Cu with native oxide, represented by Cu₂O(100) bearing 5.6 bridging OH/nm², compared to a-SiO₂ bearing 4.1 OH/nm², initial uptake of bis(tert-butylimido)bis(dimethylamido)molybdenum with no inhibitor, precursor partial pressure 10 Pa by transition-state theory on r2SCAN+rVV10 (no better than guessing on published processes) (remark: this method missed its lab check on sticking probabilities; first steps on ideal surfaces, not a film's selectivity; one patch of a glass that a learned potential made; the slab has a lower form; this approach missed its lab check on selectivity; uptake on SiO2 may be too high) → log10 of the uptake rate on oxidised Cu over that on SiO2 (150 °C) 0.0, log10 of the uptake rate on oxidised Cu over that on SiO2 (250 °C) -0.6, log10 of the uptake rate on oxidised Cu over that on SiO2 (350 °C) -2.0